Computed values

We ran PBE0-D3(BJ) on the gas-phase reaction AlMe2(NH2) → AlMe(NH2) + Me (remark: not checked against measurements) and found that its BDE_298 is 336.4 kJ mol⁻¹ and its reaction entropy at a temperature of 298 K and a pressure of 1 bar is 160 J/(mol K).

When the reactant complex of the gas-phase reaction MoCl5 + SiH(OSiH3)3 → Mo(Si(OSiH3)3)Cl4 + HCl (doublet; second reactant: a molecular model of a hydride; surface modeled: silica) is calculated with PW6B95-D3(BJ)//ωB97X-D3(BJ) (remark: not checked against measurements), the H_rel (298 K, separated reactants as zero) is -49.8 kJ mol⁻¹.

We ran r2SCAN on Y–Si co-doped polar o-phase ZrO2 (Pca2_1) with Y on 6.25% and Si on 3.12% of cation sites, compensated by vacancies on 1.56% of O sites (fully relaxed (zero stress), one Zr29Y2SiO63 SQS realization, single ferroelectric domain, Voigt axes 1 ∥ long lattice vector and 3 ∥ P counted from fluorite) (remark: not checked against measurements) and found that its piezoelectric strain coefficient d31 is -1.0 pm/V, its piezoelectric strain coefficient d32 is -2.6 pm/V, its piezoelectric strain coefficient d15 is 1.6 pm/V and its piezoelectric strain coefficient d24 is 13.1 pm/V.

When a Si atom (bonded to 1 F at 1.58 Å and 3 O at 1.60 to 1.62 Å; bonded to the added F; 3.8 Å into the amorphous SiO2 from the interface) at an O dangling bond (backed by one Si) with F in place of the O (charge 0; 5.4 Å into the amorphous SiO2 from the interface) in a stack of SiO2/Si(001) (model 3) is calculated with HSE06 ΔSCF (remark: atoms' shifts narrowly missed their lab check; one small model of the interface; the frozen core made Si's shifts 12% too large in test molecules; includes this model's interface dipole), the ΔBE(Si 2p) vs. the interior mean of defect-free Si is 4.42 eV.

We ran a collision-limit estimate on ωB97M-V//PBE0-D3(BJ) on the gas-phase reaction FeI3 → FeI2 + I (remark: not checked against measurements; unsure, as CCSD(T) disagrees) and found that its log10 of an upper bound on the high-pressure rate constant in s⁻¹ at 200 °C is 6.3, its log10 of an upper bound on the high-pressure rate constant in s⁻¹ at 300 °C is 7.9 and its log10 of an upper bound on the high-pressure rate constant in s⁻¹ at 400 °C is 9.1.

We ran rev-vdW-DF2 on a (110)-oriented surface of IrSi (Pnma, no. 62) (outer planes as cut: Ir2/Si/Si/Ir2 at depths of 0.0/0.5/0.9/1.4 Å, axes: 5.6 × 3.3 × 6.3 Å) (remark: not checked against measurements) and found that its specific surface energy (at mid-range chemical potentials) is 2.6 J m-2, its specific surface energy (Si-poor limit) is 2.4 J m-2 and its specific surface energy (Si-rich limit) is 2.7 J m-2.

We ran r²SCAN + T-matrix and Boltzmann transport on Sb at the P position (Sb_{P}) in zinc blende GaP (neutral charge state, defect density 1×10²⁰ cm⁻³) (remark: this method missed its lab check) and found that its ⟨τ_ph-def⁻¹⟩ at 0.5 THz (mass difference only) is 0.016 ns⁻¹, its ⟨τ_ph-def⁻¹⟩ at 1 THz (mass difference only) is 0.32 ns⁻¹, its ⟨τ_ph-def⁻¹⟩ at 1.5 THz (mass difference only) is 2.5 ns⁻¹, its ⟨τ_ph-def⁻¹⟩ at 2 THz (mass difference only) is 18 ns⁻¹ and its ⟨τ_ph-def⁻¹⟩ at 3 THz (mass difference only) is 35 ns⁻¹.

When gaseous pyridazine is calculated with B2GP-PLYP-D3(BJ)//ωB97X-D3(BJ) (remark: not checked against measurements; more diffuse functions might bind the anion more; the ion is at best metastable), the VDE (anion) is -0.07 eV.

When an In atom (bonded to 6 O; to 5 O without the defect; 3.80 Å from the defect) at an O vacancy holding one H (charge +1; as H on metal; the missing O was bonded to 4 In; nearest metals In at 2.1 Å, In at 2.2 Å, In at 2.3 Å, In at 2.6 Å and In at 3.5 Å) in a-InGaZnO (In:Ga:Zn = 10:1:1) is calculated with LAK on r²SCAN geometries (remark: such values missed their lab check, which had only other elements; a learned potential made the glass; the sign means little, as η is near 1), the ¹¹⁵In nuclear quadrupole coupling constant (C_Q) is -349 MHz.

When Al at the Y position (Al_{Y}) in cubic Y2O3 (ground-state configuration in each charge state) is calculated with HSE06 (remark: not checked against measurements), the (+/0) donor level above the valence band is 0.87 eV, the rate of change with pressure of E_T − E_V for the (+1/0) level is -11 meV/GPa and the pressure dependence of the (+1/0) level depth below E_C, d(E_C − E_T)/dP is 39 meV/GPa.

We ran r²SCAN+rVV10 on the etch step (*C)3SiH + HCl(g) → (*C)3SiCl + H2(g) (HCl replacing H) on 4H-SiC(0001), with one H on each top Si atom (0.98 nm² cell) (remark: on the hexagonally stacked one of this polytype's two terraces) and found that its highest occupied orbital energy of the initial slab on the absolute vacuum scale is -6.13 eV, its pre-reaction lowest unoccupied energy level of the slab with respect to vacuum is -3.29 eV and its change Δp in the outward component of the cell's electric dipole moment from the starting surface to the activated complex is -0.26 e Å.

When a shorted capacitor of polar (Pca21) Hf0.5Zr0.5O2 (111) between Ir(111) electrodes (4 cation planes thick, ordered alloy, fcc Ir strained to fit the film, abrupt single-domain model, polarization counted from cubic fluorite, at the interface that the polarization points toward) is calculated with r²SCAN+rVV10 (remark: not checked against measurements), the number of contacts per unit area between film O and electrode Ir atoms is 6.6 per nm², the d_min(O_film–Ir_electrode) is 2.03 Å, the mean contact distance d(O_film–Ir_electrode) is 2.09 Å, the number of contacts per unit area between film Zr and electrode Ir atoms is 15.5 per nm², the d_min(Zr_film–Ir_electrode) is 2.88 Å and the mean contact distance d(Zr_film–Ir_electrode) is 3.31 Å.

When the gas-phase ion-pair formation e⁻ + CF3CH2I → CF3CH2⁺ (rearranged) + I⁻ + e⁻ (parent molecule: 1,1,1-trifluoro-2-iodoethane) is calculated with r²SCAN-D4//ωB97X-D3(BJ) (remark: not checked against measurements), the reaction threshold energy from thermochemistry at 0 K is 8.18 eV.

When the etch step (*Ge)2(*GeH)GeH + H2(g) → (*Ge)(*GeH)GeH2 + *GeH (H2 breaking the Ge-Ge back bond) on Ge(100)(2×1) with two H atoms per dimer (one on each Ge) (computational cell spanning 1.28 nm² in the surface plane) is calculated with r²SCAN+rVV10, the Ge-H distance at the transition state (a bond that the reaction forms, shorter of two) is 2.21 Å, the Ge-H distance at the transition state (a bond that the reaction forms, longer of two) is 2.23 Å, the TS bond distance of the H–H bond cleaved in the reaction is 0.79 Å, the TS bond distance of the Ge–Ge bond cleaved in the reaction is 3.86 Å and the transition-state imaginary frequency ν‡ (lower limit) is 455 cm^-1.

We ran r2SCAN on Bi-doped 4H-SiC (P6₃mc, 1.3×10²¹ cm⁻³, 2.78% of C sites substituted) (neutral dopant in a periodic supercell, hexagonal site with 4 Si neighbors, undoped r2SCAN lattice parameters, 3m site symmetry, without SOC) (remark: not checked against measurements; another form is close in energy, and other methods may prefer it) and found that its E_F relative to the CB edge (undoped host, equal number of excess electrons, jellium countercharge) is 0.379 eV.

When an In atom (bonded to 5 O; 3.97 Å from the defect) at an O vacancy holding one H (charge -1; as H on metal; the missing O was bonded to 1 In, 1 Ga and 2 Zn; nearest metals In at 1.8 Å, Zn at 2.0 Å, Zn at 2.3 Å, Ga at 2.7 Å and Ga at 3.5 Å) in amorphous In-Ga-Zn oxide (In:Ga:Zn = 2:1:1) is calculated with HSE06 on r²SCAN geometries (remark: such values missed their lab check, which had only other elements; a learned potential made the glass; it may ionize in a larger cell; metals trap two of the electrons, and in HSE06 such forms are almost never as stable as charge +1), the ¹¹⁵In nuclear quadrupole coupling constant (C_Q) is -301 MHz.